Calculated properties

At the G0W0 with the Bethe-Salpeter equation (from r2SCAN) level, Cs2NaInH6 in P-3m1, #164 shows a lowest direct exciton energy (G0W0+BSE) of 3.41 eV and a calculated electron–hole binding energy counted in the optical gap E_opt of 0.41 eV.
At the G0W0 with the Wannier-Mott model (from r2SCAN) level, CaGe2O5 in P-1 shows a lowest direct exciton energy (G0W0+BSE) of 5.17 eV.
At the G0W0 with the Bethe-Salpeter equation (from r2SCAN) level, YInCl4 in P2/c, #13 shows a lowest direct exciton energy (G0W0+BSE) of 5.05 eV and a calculated electron–hole binding energy counted in the optical gap E_opt of 0.80 eV.
At the G0W0 with the Bethe-Salpeter equation (from r2SCAN) level, Li3TaS4 in I-42m shows a lowest direct exciton energy (G0W0+BSE) of 3.60 eV and a calculated electron–hole binding energy counted in the optical gap E_opt of 1.26 eV.